Calculated properties

Crystal & Symmetry & Case & Functional & Remark & Result \\
\hline
diamond cubic Si & Fd-3m & Zn on Si's site next to interstitial Fe, charge 0, spin 2, about Cs symmetry, nucleus: Si with 4 Si at 2.36 to 2.40 Å and 1 Fe at 2.91 Å, 2.91 Å from the atom with the most spin, mean of 2 alike & r2SCAN on HSE06 geometries & - & spin-up minus spin-down electron count in the atom's Voronoi cell 0.001 electrons \\
3C-silicon carbide & - & Va_{Si}, 3C polytype, charge -1, spin 3/2, about Td symmetry, nucleus: Si with 4 C at 1.88 to 1.89 Å, 4.65 Å from the atom with the most spin, mean of 12 alike & r2SCAN on HSE06 geometries & - & spin-up minus spin-down electron count in the atom's Voronoi cell 0.005 electrons \\
β-Si3N4 & P63/m & Mg on Si's site next to a vacancy of N, charge 0, spin 1/2, on the N site with 3 Si at a mean 1.73 Å, about Cs symmetry, nucleus: Si with 3 N at 1.69 Å, 3.42 Å from the atom with the most spin & PBEsol on HSE06 geometries & this charge is never the stable one & spin-up minus spin-down electron count in the atom's Voronoi cell 0.230 electrons \\
α-quartz SiO2 & P3221 & interstitial C, charge -1, spin 1/2, about C1 symmetry, nucleus: Si with 3 O at 1.62 to 1.63 Å and 1 C at 1.81 Å, 1.81 Å from the atom with the most spin, mean of 2 alike & DD-PBE0 on HSE06 geometries & - & spin-up minus spin-down electron count in the atom's Voronoi cell 0.033 electrons \\
monoclinic hafnium oxide & #14 & Fe_{i}, charge -1, spin 1/2, about C1 symmetry, nucleus: Hf with 7 O at 2.05 to 2.30 Å and 1 Fe at 2.62 Å, 2.62 Å from the atom with the most spin & HSE & - & spin-up minus spin-down electron count in the atom's Voronoi cell -0.087 electrons; Ns↑ − Ns↓ in the atom's PAW sphere -0.001 electrons; Np↑ − Np↓ in the atom's PAW sphere -0.002 electrons; integrated d spin density inside the atomic PAW sphere -0.077 electrons \\